First-principles data

Compound & Symmetry & Functional & Result \\
\hline
KTl$_2$CrCl$_6$ & P2$_1$/c, no. 14 & r2SCAN+U+rVV10 & formation enthalpy -1.49 eV atom⁻¹ \\
antiperovskite Sc$_3$TlC & - & r²SCAN & real relative permittivity (n² − k²) at 633 nm 16; imaginary relative permittivity (2nk) at 633 nm 19 \\
Sr$_2$VO(AsO$_4$)$_2$ & Cc, no. 9 & r2SCAN+U & calculated smallest direct band-gap energy E$_g$,dir 1.63 eV \\
BaCaPdAl & R3m & r2SCAN+rVV10 & zz component of the Ba electric-field-gradient tensor in its principal axis system -9.11 ×10²¹ V/m²; Ba-site field-gradient asymmetry parameter 0.00; abs(C$_Q$) for Ba 52.0 MHz; max. NQR freq. (Ba) 26.0 MHz; zz component of the Ca electric-field-gradient tensor in its principal axis system 0.25 ×10²¹ V/m²; Ca-site field-gradient asymmetry parameter 0.00 \\